DFT results

1. bare Ru(0001) surface, HfCl4 adsorbed on a full inhibitor layer of diethyl sulfide (bound by Et2S → C2H5S* + C2H5*; 2.5 per nm²), 1.57 nm² supercell: rev-vdW-DF2//r²SCAN+rVV10 (remark: not checked against measurements; the inhibitors move aside, over an unknown barrier) molecular E_ads, negative for exothermic adsorption -1.40 eV
2. amorphous SiO2 with 4.1 OH per nm², MoCl5 adsorbed on a full inhibitor layer of CF3COOH (bound by CF3COOH + OH* → C2O2F3* + H2O; 3.4 per nm²), 1.45 nm² cell: optB88-vdW//r²SCAN+rVV10 (remark: not checked against measurements; one patch of a glass that a learned potential made; the slab has a lower form) molecular E_ads, negative for exothermic adsorption -0.75 eV
3. bare TiN(100) surface, tetrakis(dimethylamido)hafnium adsorbed on a full inhibitor layer of acetylacetone (enol) (bound by Hacac → C5H7O2* + ½ H2; 3.4 per nm²), less one molecule per cell,, 1.78 nm² supercell: r²SCAN+rVV10 (remark: not checked against measurements) molecular E_ads, negative for exothermic adsorption -0.80 eV
4. amorphous Al2O3 with 7.2 OH per nm², pivalic acid adsorbed, 1.11 nm² cell: ωB97M-V//r²SCAN+rVV10 (remark: not checked against measurements; includes a surface proton's move; one patch of a glass that a learned potential made; the slab has a lower form) molecular E_ads, negative for exothermic adsorption -1.54 eV
5. bare W(110) surface, (cyclopentadienyl)tris(dimethylamido)hafnium adsorbed on a full inhibitor layer of ethanol (bound by EtOH → C2H5O* + ½ H2; 6.7 per nm²), 1.48 nm² supercell: rev-vdW-DF2//r²SCAN+rVV10 (remark: not checked against measurements) molecular E_ads, negative for exothermic adsorption -0.66 eV
6. bare Mo(110) surface, Mo(C6H6)2 adsorbed on a full inhibitor layer of butanethiol (bound by BuSH → C4H9S* + ½ H2; 5.9 per nm²), less one molecule per cell,, 1.54 nm² supercell: rev-vdW-DF2//r²SCAN+rVV10 (remark: not checked against measurements; a structure isn't fully relaxed) molecular E_ads, negative for exothermic adsorption -0.53 eV
7. amorphous HfO2 with 6.7 OH per 100 Å² of surface, tetrakis(dimethylamido)hafnium adsorbed on a full inhibitor layer of bis(dimethylamino)dimethylsilane (bound by SiMe2(NMe2)2 + H* → SiC4H12N* + C2H7N; 1.7 per nm²), 1.19 nm² supercell: rev-vdW-DF2//r²SCAN+rVV10 (remark: not checked against measurements; one patch of a glass that a learned potential made) molecular E_ads, negative for exothermic adsorption -0.74 eV
8. amorphous Si3N4 with surface densities of 4.3 NH2 and 4.3 NH per nm², HfCl4 adsorbed on a full inhibitor layer of acetic acid (bound by AcOH + NH2* → C2H3O2* + NH3; 4.3 per nm²), 1.16 nm² supercell: HSE06-D3(BJ)//r²SCAN+rVV10 (remark: not checked against measurements; one patch of a glass that a learned potential made; the slab has a lower form) molecular E_ads, negative for exothermic adsorption -1.82 eV
9. Cu2O(100) slab with 5.6 bridge-bonded OH per nm² (native Cu oxide model), bis(dimethylamino)dimethylsilane adsorbed, 1.43 nm² supercell: r²SCAN+rVV10 (remark: not checked against measurements) molecular E_ads, negative for exothermic adsorption -1.06 eV
10. bare Cu(111) surface, tetrakis(dimethylamido)hafnium adsorbed on a full inhibitor layer of 1-octanethiol (bound by OctSH → C8H17S* + ½ H2; 6.1 per nm²), 1.48 nm² supercell: rev-vdW-DF2//r²SCAN+rVV10 (remark: not checked against measurements) molecular E_ads, negative for exothermic adsorption -0.45 eV
11. hydrogen-passivated Si0.5Ge0.5(100)-(2×1) surface with a single H on every dimer atom, PH3 adsorbed, 1.22 nm² supercell: ωB97M-V//r²SCAN+rVV10 (remark: not checked against measurements; one random arrangement of the alloy) molecular E_ads, negative for exothermic adsorption -0.30 eV
12. adsorbate-free (010) face of NiSi (Miller indices referred to the Pnma cell with b shortest), tricarbonyl(trimethylenemethane)ruthenium adsorbed on a full inhibitor layer of aniline (bound by aniline → C6H6N* + H*; 2.7 per nm²), 1.13 nm² supercell: rev-vdW-DF2//r²SCAN+rVV10 (remark: not checked against measurements; the slab has a lower form) molecular E_ads, negative for exothermic adsorption -0.67 eV